{"formula": "Cu2CdGeSTe3", "sg": "Cm", "case": "Br substituting for Te (site 1 of 2), 1 in 12", "xc": "DFT-r2SCAN", "substitution energy [eV]": 0.06}